First-principles data

When monoclinic MgSnO3 (magnesium metastannate) (C2/m, #12) (in the unit cell of CdSnO3) is calculated with DFT (PBE) (remark: doubtful), the hole effective mass (harmonic mean over directions) is 2.773 m_0. We ran DFT (PBE) on hexagonal SrIn2P2 (P63/mmc, #194) (-1.5% uniaxial deformation along [0001]) and found that its hole effective mass (harmonic mean over directions) is 0.080 m_0. When rhombohedral Cd3Be2S5 (R3m, #160) is calculated with mBJ, the hole effective mass (harmonic mean over directions) is 0.692 m_0. When monoclinic MnPS3 (manganese phosphorus trisulfide) (C2/m, #12) (+1.5% uniaxial deformation along [010]) is calculated with rev-vdW-DF2 (remark: doubtful), the hole effective mass (harmonic mean over directions) is 1.077 m_0. When monoclinic In3Ga3S2Se4 (Cm, #8) (-3% uniaxial deformation along [100]) is calculated with r2SCAN+D3(BJ), the hole effective mass (harmonic mean over directions) is 0.279 m_0, the strain energy is 2.370 meV atom⁻¹ and the uniaxial stress σ (positive in tension) is -0.948 GPa. We ran DFT (PBEsol) on monoclinic Y2ScGaN4 (Cm, #8) (in the unit cell of Y2ScInN4) (remark: doubtful: a control may not isolate what it is meant to, or may not be quite as described) and found that its hole effective mass (harmonic mean over directions) is 0.556 m_0. We ran PBE+D3(BJ) on rhombohedral Al2TeSe (R3m, #160) and found that its hole effective mass (harmonic mean over directions) is 0.329 m_0, its Hill shear modulus is 17.05 GPa, its E_Hill is 42.57 GPa, its single-crystal elastic constant C11 is 80.82 GPa and its single-crystal elastic constant C12 is 20.91 GPa. When Cs2TeBr3I3 (R3m) is calculated with DFT (PBEsol) (remark: doubtful), the hole effective mass (harmonic mean over directions) is 1.364 m_0. We ran DFT (PBEsol) on tetragonal LaBiAl2O6 (P42/mcm, #132) (at p = 8 GPa) and found that its hole effective mass (harmonic mean over directions) is 0.803 m_0. We ran mBJ on cubic KBaTiBiO6 (F-43m, #216) (at p = 12 GPa) (remark: doubtful) and found that its hole effective mass (harmonic mean over directions) is 1.484 m_0. We ran r2SCAN meta-GGA on trigonal Cu2InAlO4 (P-3m1, #164) (remark: doubtful) and found that its hole effective mass (harmonic mean over directions) is 3.375 m_0. We ran LDA+U on rhombohedral PbBi2TiO6 (R3, #146) and found that its hole effective mass (harmonic mean over directions) is 0.907 m_0. When monoclinic GaAl2N3 (Cm, #8) is calculated with DFT (PBE), the hole effective mass (harmonic mean over directions) is 0.589 m_0. We ran GLLB-SC on tetragonal Sr2HfTiO6 (P4/mmm, #123) (+0.5% uniaxial deformation along [100]) (remark: doubtful) and found that its hole effective mass (harmonic mean over directions) is 1.351 m_0. When LuYAl2O6 (P-3m1) is calculated with DFT (PBE), the hole effective mass (harmonic mean over directions) is 1.191 m_0. When cubic Rb2TaNbO6 (Fm-3m, #225) (in the unit cell of K2TaNbO6) is calculated with SCAN (remark: doubtful), the hole effective mass (harmonic mean over directions) is 1.409 m_0. When trigonal TiSi3O8 (P3m1, #156) (biaxially strained by +4.5% in the (10-10) plane, cell otherwise fixed) is calculated with GLLB-SC, the hole effective mass (harmonic mean over directions) is 1.819 m_0. We ran r2SCAN meta-GGA on TiSiO4 (Cmmm) and found that its hole effective mass (harmonic mean over directions) is 1.760 m_0, its Hill shear modulus is 161.1 GPa and its E_Hill is 402.8 GPa. When WMoSSe3 (Cm) is calculated with r2SCAN+rVV10, the hole effective mass (harmonic mean over directions) is 0.806 m_0. When tetragonal K2CdF2Cl2 (I4/mmm, #139) is calculated with DFT (PBEsol), the hole effective mass (harmonic mean over directions) is 0.704 m_0. We ran DFT (PBEsol) on trigonal BAl3P2As2 (P3m1, #156) and found that its hole effective mass (harmonic mean over directions) is 0.293 m_0, its Hill shear modulus is 47.44 GPa, its E_Hill is 120.5 GPa, its single-crystal elastic constant C11 is 150.9 GPa and its single-crystal elastic constant C12 is 52.56 GPa. We ran vdW-DF-cx on Cu4In3AlO8 (C2/m) (-0.75% biaxial strain in the (001) plane) (remark: doubtful) and found that its hole effective mass (harmonic mean over directions) is 3.241 m_0. We ran r2SCAN+D4 on rhombohedral GaLuO3 (R-3, #148) (remark: doubtful) and found that its hole effective mass (harmonic mean over directions) is 2.292 m_0. When rhombohedral InSbSe3 (R3m, #160) is calculated with PBE+D3(BJ), the hole effective mass (harmonic mean over directions) is 0.377 m_0, the Hill shear modulus is 17.20 GPa, the E_Hill is 44.82 GPa, the single-crystal elastic constant C11 is 83.55 GPa and the single-crystal elastic constant C12 is 35.52 GPa.